First-principles data

Crystal  Symmetry  Case  Theory  Computed band gap [eV]
BiSb3Se2Te2S2  -  freestanding sheet  HSE06@PBE  1.1
Ga6TeSe5  Cm  freestanding sheet, 2 layers  LDA  1.2